With PET-OMat-S (machine-learned potential), we obtain for Ti7W5 (space group Cmmm) an E_form of 0.0 eV/atom.
With PBEsol, we obtain for Ag1 Cu1 Sn1 Te3 (space group P21/m) a mean atomic volume of 25 Å3/atom.
Calculations on Re1 Te6 Zr2 (space group C2/m) with mBEEF yield a density of states N(E) averaged over approximately EF ± 0.2 eV of 0.526 states/eV per atom.
With r2SCAN+D3(BJ), we obtain for nitronium nitrate (N2O5) (space group P63/mmc) a conduction-band effective mass of 7.07 m_0.
With MACE-MPA-0 (machine-learned potential), we obtain for Cd1 Pb4 S3 Se2 (space group I4/mmm) a lowest zone-center optical phonon frequency (negative if imaginary) of -84.45 1/cm.
With r2SCAN50, we obtain for InN (space group P63/mmc) (remark: doubtful: it includes the strain energy of another functional's geometry) a ΔE (vs. R3m phase) of 405.8 meV/atom.
With PBEsol, we obtain for Hg1 Li2 S1 Se3 Si1 (space group Cm) a mean Li-site bond distance (CN = 4) of 2.487 angstrom.
With r2SCAN-L, we obtain for In1 Ir1 O6 Sr2 (space group C2/m) ((001) plane strained biaxially by +1.5%) a density of states N(E) averaged over approximately EF ± 0.2 eV of 0.455 states/eV per atom, a spin polarization around the Fermi energy of -98.79 % and a max. atomic spin moment ms of 1.055 μ_B.
With PBEsol, we obtain for ordered CoZnSn0.5Ge0.5 (space group Amm2) a density of states N(E) averaged over approximately EF ± 0.2 eV of 0.645 states/eV per atom.
With HSE06, we obtain for BaVMnP2 (space group I-4m2) (remark: doubtful) a density of states N(E) averaged over approximately EF ± 0.2 eV of 0.165 states/eV per atom, a spin polarization around the Fermi energy of -99.02 % and a max. atomic spin moment ms of 3.783 μ_B.
With PET-OMat-S (machine-learned potential), we obtain for Ni1 Ru1 Si3 Ti1 (space group R3m) a mean atomic volume of 15 Å3/atom.
Calculations on Hf1 Mg1 Te4 Tl2 (space group P4/nbm) with LDA yield a hole effective mass (harmonic mean over directions) of 0.668 m_0.